Within r2SCAN+U, Ca₅Mn₂O₇ (R3̄m) is found to have a net spin moment of 0.00 μ_B/atom.

Within r²SCAN, MnAs₈Te (Cmc2₁) is found to have a calculated density of 5.08 g/cm3 and an E_coh of 2.94 eV per atom.

Within r²SCAN, Ti3Ge (Cmcm) (no spin) is found to have a formation energy per atom of -0.44 eV per atom.

Within r2SCAN+D4, wurtzite LiBr (P63mc) is found to have a net spin moment of 0.00 μ_B/atom.